First-principles data

Formula & Symmetry & System & Method & Remark & Formation energy [eV per atom] \\
\hline
BeZr2Co5C2 & P4/mbm & - & DFT-PBE & - & -0.19 \\
LiAu₂ & P6/mmm & - & PET-OMat-S (machine-learned potential) & - & -0.35 \\
IrRh₂Co₃ & Cm & - & DFT-PBEsol & - & 0.05 \\
NaYPb₂O₆ & P4/mmm & - & DFT-PBEsol & - & -1.51 \\
MgZnCl4 & P2/m & - & DFT (LDA) & doubtful: it includes the strain energy of another functional's geometry & -1.68 \\
Ga3AlO6 & Cm & - & PBE+D3 & doubtful: it includes the strain energy of another functional's geometry & -2.14 \\
ordered AlSe₀.₅S₀.₅ & - & sheet & DFT-PBE & - & -0.79 \\
Y₂AsPO₈ & I4̄m2 & - & PW91 & doubtful: it includes the strain energy of another functional's geometry & -2.71 \\
Ga₄Al₃Sb₇ & R3m & - & DFT-PBEsol & - & -0.11 \\
Cs₆CuZnCl₁₀ & I4̄2m & - & DFT-PBEsol & - & -1.67 \\
CoNiGeSi & Pmm2 & - & DFT-PBEsol & - & -0.37 \\
InAlN2 & Pna21 & - & PW91 & doubtful: it includes the strain energy of another functional's geometry & -0.81 \\
Sc₄GeO₈ & C2/m & - & DFT (LDA) & - & -3.39 \\
ordered ZnIn₀.₅Ga₀.₅AlO₄ & Pm & - & MACE-MPA-0 (machine-learned potential) & - & -2.22 \\
TiSiC₂ & P3m1 & - & DFT-PBE & doubtful: it includes the strain energy of another functional's geometry & -0.13 \\
Ca₂GeO₄ & P2₁/c & - & RPBE & doubtful: it includes the strain energy of another functional's geometry & -2.35 \\